Simulation summary

Compound; Symmetry; System; Theory; Remark; Result
glassy InGaZnO4; -; "In atom (bonded to 5 O; 3.54 Å from the defect) at an O vacancy holding one H (charge -1; as H on metal; the missing O was bonded to 1 In, 1 Ga and 1 Zn; nearest metals Ga at 1.4 Å, In at 1.7 Å, Zn at 2.2 Å, Zn at 3.3 Å and In at 3.5 Å)"; HSE06 on r2SCAN geometries; "such values missed their lab check, which had only other elements; a learned potential made the glass; metals trap two of the electrons, and in HSE06 such forms are almost never as stable as charge +1"; quadrupole coupling C_Q of ¹¹⁵In -198 MHz
amorphous HfO2 with 6.7 OH per nm²; -; "N atom (bonded to 2 C and Hf; accepting an H bond from O) of intact adsorbed Hf(NMe2)4, coverage 0.84 per nm²"; r2SCAN on r2SCAN+rVV10 geometries; "one small patch, and a learned potential made the glass; at best metastable, as a reacted form is lower; a bond of the surface opens"; "Bader charge of N (ground state) -1.31 e; Bader charge of N (with the core hole, counting its charge) -1.20 e; adsorbate's gain of Bader electrons with the core hole (which overstates the charge transfer) 0.13"
NaCl-type AlN with 16.7% Li and 16.7% V substitution on the cation sublattice; -; 0 GPa, Al32Li8V8N48 quasirandom supercell, single configuration; HSE06 on r2SCAN+rVV10 geometries; not checked against measurements; "highest filled level relative to the wurtzite phase's (aligned at the anions) -0.49 eV; lowest empty level relative to the wurtzite phase's (aligned at the anions) 0.11 eV"
gas-phase reaction PMe2(OMe) → PMe2 + OMe; -; -; PBE0-D3(BJ); not checked against measurements; "bond dissociation enthalpy at 298 K 328.8 kJ/mol; reaction entropy at 298 K and 1 bar 165 J/(mol K)"
bare AlN(10-10); -; "F atom (bonded to Al of the surface; F-surface Al 1.67 Å; one of 2 alike) of reacted NF3 (split into N (on N) and 3 × F (on Al)), coverage 1.08 per nm²"; r2SCAN+rVV10; other products may be lower; height above the adsorbate-free surface's top heavy atom 1.7 Å
Ta substituting for Al at the Σ5 (210)[001] symmetric tilt grain boundary in L1_2-Al3Sc; -; X_Al substitutional at the GB, distance to GB plane 1.3 Å, one X atom per 1.12 nm²; r²SCAN; not checked against measurements; segregation energy from a substitutional site in bulk Al3Sc (negative if bound) 0.41 eV
cadmium sulfide; P6_3mc, no. 186; (10-10) inversion domain boundary with the IDB* structure, 2% in-plane biaxial tension (strain), periodic images 28 Å apart; HSE06 on r2SCAN geometries; not checked against measurements; calculated band gap without the fault 2.032 eV
gas-phase reaction RuO4 + Si(NH2)3 → RuO3 + Si(O)(NH2)3; -; "second reactant: a molecular model of a K centre, which is a threefold Si with an unpaired electron; surface modeled: silicon nitride"; ωB97X-D3(BJ); -; "Ru-O distance (reacting bond in the first reactant) 1.66 Å; Ru-O Mayer bond order (reacting bond in the first reactant) 1.58; Hirshfeld charge on the Ru in the first reactant 1.07 e"
cubic SiC (3C, F-43m) with 6.25% of the silicon atoms replaced by tellurium (3.0×10²¹ cm⁻³); -; regularly spaced neutral dopants, constrained to the pristine r2SCAN cell; r²SCAN; the same calculation in HSE06 missed its lab check; change from spin-orbit coupling in the optical effective mass (undoped host with as many electrons in rigid bands) 0.0 %
polar orthorhombic HfO2 (space group 29) with cation-site Ba at 3.12% and compensating O vacancies on 1.56% of the O sublattice; -; (001) epitaxial film, biaxial strain of -3%, alloy modelled by one Hf31BaO63 SQS, spatially uniform switching via a tetragonal structure; DFT-LDA; not checked against measurements; "switching barrier 95.7 meV per formula unit; energy of the reversed state relative to the start, with the dopants left in place 60.7 meV per formula unit; spontaneous polarization (half the charge switched along c) 58.3 μC/cm²"
amorphous InGaZnO_x (In/Ga/Zn molar ratio 2/1/2); -; "O atom (bonded to 1 In and 2 Zn; 3.73 Å from the defect) at an O vacancy holding one H (charge -1; as H on metal; the missing O was bonded to 1 In, 1 Ga and 1 Zn; nearest metals Ga at 1.8 Å, Zn at 2.0 Å, In at 2.5 Å, Zn at 3.0 Å and Zn at 3.3 Å)"; r²SCAN; "not checked against measurements; a learned potential made the glass; it may ionize in a larger cell; metals trap two of the electrons, and in HSE06 such forms are almost never as stable as charge +1; includes a lasting rearrangement of the glass; without the cell's charged background, about 0.2 eV higher per unit of positive charge; with the core hole its sign may differ"; "initial-state O 1s binding-energy shift (relative to its element's mean in the defect-free film) -0.39 eV; initial-state O 1s binding-energy shift (relative to the same atom without the defect) 0.05 eV"
tetragonal (P42/nmc) ZrO2 with Sc on 6.25% of the cation sites and compensating vacancies on 1.56% of the O sites; -; clamped to the polar phase's (111) plane at +3% biaxial strain, in its own lowest orientation, one quasi-random Zr30Sc2O63 cell; DFT-LDA; "the same calculation in r2SCAN+rVV10 missed its lab check; the tetragonal cell is distorted, and is tetragonal only on average"; "mean static permittivity (at fixed strain) 31.2; static permittivity normal to the film (at fixed strain, with its fourfold axis at about 55° to the film's normal) 23.8; lowest principal static permittivity (at fixed strain) 21.0; middle principal static permittivity (at fixed strain) 28.1; highest principal static permittivity (at fixed strain) 44.7"
iridium; Fm-3m, no. 225; sheared along [11-2] on the (111) plane with hydrostatic pressure held at 4 GPa, remaining stresses relaxed, stress and strain referenced to the hydrostatically compressed crystal; r²SCAN; past the first instability in r2SCAN; stiffness of the softest long-wavelength acoustic wave (at 12.2% shear strain) 61.3 GPa
the aqueous cleavage of the B-N bond of B(OH)2-NHBH2 (a cluster model of boron nitride) by water (helped by H3PO4); -; 3 further explicit waters, etchant at 1 mol/L, an alternative to the lowest path found, associative path; ωB97M-V/C-PCM//B3LYP-D4; this method missed its lab check; Gibbs energy barrier at 25 °C (largest rise from the reactants or any minimum reached first) 90.3 kJ/mol
Si(100)-p(2×2) + 1.7 F/nm², adsorbed on the bare buckled-dimer surface; -; removal of one surface atom as SiF(g), 1.18 nm² surface cell; HSE06//r2SCAN+rVV10; "not checked against measurements; an upper bound"; removal energy (at the easiest site found, with any ligands taken from the surface) 5.69 eV
process e⁻ + Ga(NCO) → Ga⁻ + NCO (DEA, gas phase); -; -; PBE0-D3(BJ)//ωB97X-D3(BJ); "not checked against measurements; an atom's spin-orbit lowering may be too small"; thermochemical threshold energy at 0 K 4.26 eV